Simulation summary

Q: What does r2SCAN+rVV10//rev-vdW-DF2 give for Al(N(CH3)2)2F adsorbed on the Al-terminated γ-TiAl(110) surface (remark: the same calculation in rev-vdW-DF2 missed its lab check; the slab's lower magnetic state isn't used)?
A: The ΔE_ads (negative for stable adsorption) is -3.20 eV and the formation energy E_f with respect to solid aluminum and gaseous CH4, NH3, HF and H2 is -0.75 eV.

Q: What does r2SCAN+rVV10 give for a 3-layer stack of MoS2 in AbA BcB AbA stacking (sites lettered from the bottom, anions in capitals, doped by two symmetric gates, carriers at 300 K, atoms held fixed) (remark: not checked against measurements)?
A: The carrier fraction in layer 1 (counted from the bottom) at 1×10¹³ cm⁻² electron doping is 0.44, the carrier fraction in layer 2 (counted from the bottom) at 1×10¹³ cm⁻² electron doping is 0.11, the carrier fraction in layer 3 (counted from the bottom) at 1×10¹³ cm⁻² electron doping is 0.44, the carrier fraction in layer 1 (counted from the bottom) at 3×10¹³ cm⁻² electron doping is 0.45, the carrier fraction in layer 2 (counted from the bottom) at 3×10¹³ cm⁻² electron doping is 0.10 and the carrier fraction in layer 3 (counted from the bottom) at 3×10¹³ cm⁻² electron doping is 0.45.